Au4Cu2Zn3, (001)-cut slab, about 12 Å thick (on the ordered crystal's own axes), with Pd for the outermost Au
functional: GGA-PBEsol
vacuum work function: 4.68 eV

SrGaP (Pnma, no. 62), (001) slab, 8.7 Å film
functional: HSE
remark: doubtful: the k-mesh, or the interpolation on it, may be too coarse
vacuum work function: 3.54 eV

DyPtGa (Pnma, no. 62), (001) slab, 3.8 Å film
functional: GGA-PBEsol
vacuum work function: 2.75 eV

LaRhPF (P4/nmm), (101) surface, 10.7 Å film
functional: r2SCAN+SOC
vacuum work function: 3.83 eV

LaCu2SnSb, (110)-cut slab, about 9 Å thick ({100} on the underlying tetragonal axes), with Ag for the outermost Cu
functional: BLYP
vacuum work function: 3.37 eV

TiAgZnIn (P4mm, no. 99), (110) slab, 4.2 Å film
functional: r²SCAN
vacuum work function: 4.20 eV

TaMoSe4, sheet
functional: r²SCAN
vacuum work function: 5.58 eV

Ti4CP2N (P-3m1, no. 164), (11-20) slab, 6.3 Å film
functional: HSEsol
vacuum work function: 4.20 eV

Ta2Nb2CN (P3m1, no. 156), (11-20) slab, 4.7 Å film
functional: r²SCAN
vacuum work function: 3.49 eV

CrWN2 (R3m, no. 160), (11-20) slab, 8.5 Å film
functional: vdW-DF-cx
remark: not the ground state
vacuum work function: 4.29 eV

epsilon-Ti2N (P42/mnm), (001) surface, 7.5 Å film
functional: r²SCAN
vacuum work function: 3.12 eV

γ-ZrH, (101) slab, 10.8 Å film
functional: DFT-LDA
vacuum work function: 4.36 eV

Ta4W3Mo4 (C2/m, no. 12), (110) slab, 13.3 Å film
functional: GGA-PBEsol
vacuum work function: 4.58 eV

Hf3Zr3AuSb2 (P-62m, no. 189), (10-10) slab, 13.3 Å film
functional: GGA-PBEsol
vacuum work function: 4.01 eV

BaInSb (Pnma, no. 62), (100) slab, 8.2 Å film
functional: mBEEF
vacuum work function: 3.55 eV

Au2Zn2In (I4/mmm, no. 139), (101) slab, 10.7 Å film
functional: optB88-vdW
vacuum work function: 4.53 eV

W4Ni9 (R-3m, no. 166), (10-11) slab, 11.8 Å film
functional: r²SCAN
vacuum work function: 4.71 eV

SrCaAu2Zn2 (P-3m1, no. 164), (11-20) slab, 6.8 Å film
functional: BEEF-vdW
vacuum work function: 3.48 eV

AgSeO3, two-dimensional crystal
functional: r²SCAN
vacuum work function: 5.97 eV

Sc4C2F3 (P-3m1, no. 164), two-dimensional crystal, 1 layer
functional: r2SCAN+D3(BJ)
vacuum work function: 3.68 eV

CoPt2Cu (I4/mmm, no. 139), (100) slab, 3.8 Å film
functional: GGA-PBEsol
vacuum work function: 5.38 eV

MnCoSe2 (P-4m2, no. 115), two-dimensional crystal, 2 layers
functional: r2SCAN+rVV10
remark: doubtful
vacuum work function: 5.10 eV

VMo3 (Immm, no. 71), (010) slab, 10.9 Å film
functional: HSE
vacuum work function: 4.62 eV

NaNiO2 (Pmmn), (010) surface, 4.5 Å film
functional: r2SCAN+rVV10
vacuum work function: 4.14 eV

SrMgAg (P4/nmm, no. 129), (100) slab, 6.8 Å film
functional: r2SCAN+SOC
vacuum work function: 2.97 eV

HfPt2 (I4/mmm, no. 139), (101) slab, 12.7 Å film
functional: optB88-vdW
vacuum work function: 5.04 eV

EuTiO3Cl, (100) film, about 9 Å thick, with S for the outermost O
functional: r²SCAN
vacuum work function: 6.64 eV

TiMoAl2 (Imm2), (010) surface, 10.5 Å film
functional: optB88-vdW
vacuum work function: 4.41 eV

C14 YRu2, (10-10) slab, 9.0 Å film
functional: GGA-PBEsol
vacuum work function: 3.16 eV

TaMo2CN2 (P-6m2, no. 187), (11-20) slab, 4.3 Å film
functional: HISS
vacuum work function: 4.14 eV

TaSi2C3 (Cmc21), (110) surface, 14.8 Å film
functional: optB86b-vdW
vacuum work function: 3.72 eV

Ca3Ni2Ga3 (C2/m, no. 12), (010) slab, 4.1 Å film
functional: r²SCAN
vacuum work function: 2.43 eV